First-principles data

formula  space group  case  functional  remark  closest germanium–zinc distance, charge state +2 [angstrom]  magnitude of the Ge displacement from its lattice site for defect charge +2 [angstrom]  closest germanium–zinc distance, charge state +1 [angstrom]  magnitude of the Ge displacement from its lattice site for defect charge +1 [angstrom]
MgZn7Se8  F-43m, no. 216  Ge_Se, ordered alloy, 16e Wyckoff site, 4-fold Zn coordination, average bond length 2.47 Å  r2SCAN  this charge state isn't settled  2.40  1.09  2.39  0.45